* a free-standing (100) film of 6 cation layers cut from polar orthorhombic (Pca21) ZrO2, polar axis c, 1×2 cell, bare, doped with 1 Ta for Zr and 1 N for O per 51 Å² cell, dopants in the second cation layer: PBEsol on r2SCAN+rVV10 geometries (remark: the same calculation in r2SCAN+rVV10 missed its lab check; the doped film is only metastable; the doped film is only metastable with the dopants in the middle) Ta dopant segregation energy from the center of the film (negative favors segregation) -0.148 eV per Ta